[PBEsol] PrCu2Si2 (100) surface in I4/mmm, #139, 6.0 Å film: nearest-neighbor distance averaged over all atoms = 2.482 Å, film thickness (nucleus to nucleus) = 4.168 Å, separation of the closest pair of atoms = 2.326 Å
[r2SCAN] Pt3Pd2 (110) surface in I4/mmm, #139, 3.9 Å film: nearest-neighbor distance averaged over all atoms = 2.683 Å, film thickness (nucleus to nucleus) = 2.018 Å, separation of the closest pair of atoms = 2.616 Å
[r2SCAN] Sc6Sb5Te (010) surface in C2/m, #12, 12.3 Å film: nearest-neighbor distance averaged over all atoms = 2.881 Å, film thickness (nucleus to nucleus) = 10.77 Å, separation of the closest pair of atoms = 2.799 Å
[r²SCAN+rVV10] ZrSnSe4 in Imm2, sheet, 1 layer: nearest-neighbor distance averaged over all atoms = 2.587 Å, distance between the outermost atomic planes = 4.387 Å, a = 3.790 Å, cell length b = 5.610 Å
[r2SCAN] Ru2Rh3Pt4 (001) surface in C2/m, #12, 11.6 Å film: nearest-neighbor distance averaged over all atoms = 2.629 Å, film thickness (nucleus to nucleus) = 9.525 Å, separation of the closest pair of atoms = 2.590 Å
[r2SCAN] Rh2O3(II)-type Fe2O3 (100) surface in Pbcn, #60, 10.3 Å film: nearest-neighbor distance averaged over all atoms = 1.948 Å, film thickness (nucleus to nucleus) = 9.592 Å, separation of the closest pair of atoms = 1.855 Å
[r2SCAN] Ba2HfO4 (001) surface in I4/mmm, #139, 20.0 Å film: nearest-neighbor distance averaged over all atoms = 2.265 Å, film thickness (nucleus to nucleus) = 17.64 Å, separation of the closest pair of atoms = 2.057 Å
[r2SCAN] V3W3Mo in P-1, (100) surface, 9.2 Å film: nearest-neighbor distance averaged over all atoms = 2.510 Å, film thickness (nucleus to nucleus) = 7.977 Å, separation of the closest pair of atoms = 2.361 Å
[r2SCAN] SrBe2PAs (100) surface in I4mm, #107, 7.4 Å film: nearest-neighbor distance averaged over all atoms = 2.351 Å, separation of the closest pair of atoms = 2.119 Å
[PBEsol] MoPd5, (10-10) surface slab, about 8 Å thick ({11-20} on the underlying hexagonal axes), with Ni for the outermost Pd: nearest-neighbor distance averaged over all atoms = 2.464 Å, distance between the outermost atomic planes = 6.342 Å, distance from a substituent to the closest unsubstituted atom of the slab = 2.420 Å
[r2SCAN] NbCoCuIn (110) surface in F-43m, #216, 4.3 Å film: nearest-neighbor distance averaged over all atoms = 2.531 Å, film thickness (nucleus to nucleus) = 2.935 Å, separation of the closest pair of atoms = 2.360 Å
[PBEsol] CaPdNiP2, (100) surface slab, about 8 Å thick, with Ba for the outermost Ca: nearest-neighbor distance averaged over all atoms = 2.413 Å, distance between the outermost atomic planes = 6.783 Å, distance from a substituent to the closest unsubstituted atom of the slab = 3.247 Å
[PBEsol] Sr3CaZn2, (110) film, about 8 Å thick, with Cd for the outermost Ca: nearest-neighbor distance averaged over all atoms = 3.116 Å, distance between the outermost atomic planes = 5.698 Å, distance from a substituent to the closest unsubstituted atom of the slab = 2.774 Å
[r2SCAN] TaPd6Cu5 in Cmmm, (010) surface, 17.6 Å film: nearest-neighbor distance averaged over all atoms = 2.606 Å, film thickness (nucleus to nucleus) = 15.80 Å, separation of the closest pair of atoms = 2.556 Å
[r2SCAN] SnPtGe in F-43m, (110) surface, 4.4 Å film: nearest-neighbor distance averaged over all atoms = 2.534 Å, film thickness (nucleus to nucleus) = 3.088 Å, separation of the closest pair of atoms = 2.423 Å
[PBEsol] NiBiSe, (001) film, about 9 Å thick, with In for the outermost Bi: nearest-neighbor distance averaged over all atoms = 2.412 Å, distance between the outermost atomic planes = 7.318 Å, distance from a substituent to the closest unsubstituted atom of the slab = 2.531 Å
[PBEsol] FeCoPt2 (010) surface in Cm, #8, 8.0 Å film: nearest-neighbor distance averaged over all atoms = 2.465 Å, film thickness (nucleus to nucleus) = 6.570 Å, separation of the closest pair of atoms = 2.366 Å
[r2SCAN] MgCd3HgTe5 (010) surface in Cm, #8, 6.9 Å film: nearest-neighbor distance averaged over all atoms = 2.780 Å, film thickness (nucleus to nucleus) = 5.108 Å, separation of the closest pair of atoms = 2.735 Å
[r2SCAN] IrAl2 (001) surface in Cmcm, #63, 7.1 Å film: nearest-neighbor distance averaged over all atoms = 2.441 Å, film thickness (nucleus to nucleus) = 5.000 Å, separation of the closest pair of atoms = 2.370 Å
[r2SCAN] Ti4CSb2 (001) surface in I4/mmm, #139, 7.0 Å film: nearest-neighbor distance averaged over all atoms = 2.291 Å, film thickness (nucleus to nucleus) = 4.376 Å, separation of the closest pair of atoms = 2.009 Å
[HSE06] HgZnTe2 (100) surface in Pna2_1, #33, 11.5 Å film: nearest-neighbor distance averaged over all atoms = 2.661 Å, film thickness (nucleus to nucleus) = 9.608 Å, separation of the closest pair of atoms = 2.547 Å
[r²SCAN+rVV10] TiHf2S6 in P-31m, #162, isolated sheet, 1 layer: nearest-neighbor distance averaged over all atoms = 2.466 Å, distance between the outermost atomic planes = 2.849 Å, a = 6.166 Å
[PBEsol] La5PAs4 (100) surface in Immm, #71, 8.6 Å film: nearest-neighbor distance averaged over all atoms = 2.891 Å, film thickness (nucleus to nucleus) = 6.307 Å, separation of the closest pair of atoms = 2.831 Å
[r2SCAN] L10 VIr (101) surface, 4.4 Å film: nearest-neighbor distance averaged over all atoms = 2.503 Å, film thickness (nucleus to nucleus) = 2.339 Å, separation of the closest pair of atoms = 2.503 Å
[PBEsol] Au2GeBi2 in P-1, (001) surface, 9.0 Å film: nearest-neighbor distance averaged over all atoms = 2.623 Å, film thickness (nucleus to nucleus) = 7.071 Å, separation of the closest pair of atoms = 2.473 Å
[r2SCAN] Ga3P2As (100) surface in C2/m, #12, 11.8 Å film: nearest-neighbor distance averaged over all atoms = 2.348 Å, film thickness (nucleus to nucleus) = 10.41 Å, separation of the closest pair of atoms = 2.215 Å
[r²SCAN+D3(BJ)] NbVS5 in P2_1/m, #11, isolated sheet, 1 layer: nearest-neighbor distance averaged over all atoms = 2.292 Å, distance between the outermost atomic planes = 7.274 Å, a = 3.307 Å, cell length b = 9.731 Å
[PBEsol] Y3Si, (010) surface slab, about 14 Å thick, with Sc for the outermost Y: nearest-neighbor distance averaged over all atoms = 2.851 Å, distance between the outermost atomic planes = 11.88 Å, distance from a substituent to the closest unsubstituted atom of the slab = 2.695 Å
[HSE06] Li3CuCl4 (11-20) surface in R3m, #160, 9.5 Å film: nearest-neighbor distance averaged over all atoms = 2.301 Å, film thickness (nucleus to nucleus) = 7.921 Å, separation of the closest pair of atoms = 2.251 Å
[r2SCAN] W2CoPt in I4/mmm, (100) surface, 7.5 Å film: nearest-neighbor distance averaged over all atoms = 2.552 Å, film thickness (nucleus to nucleus) = 5.655 Å, separation of the closest pair of atoms = 2.516 Å
[r2SCAN] ScRuIn (110) surface in I4mm, #107, 9.5 Å film: nearest-neighbor distance averaged over all atoms = 2.680 Å, film thickness (nucleus to nucleus) = 7.395 Å, separation of the closest pair of atoms = 2.548 Å
[PBEsol] La2ScInO6 in P21/c, (010) surface, 5.7 Å film: nearest-neighbor distance averaged over all atoms = 2.085 Å, film thickness (nucleus to nucleus) = 4.720 Å, separation of the closest pair of atoms = 1.949 Å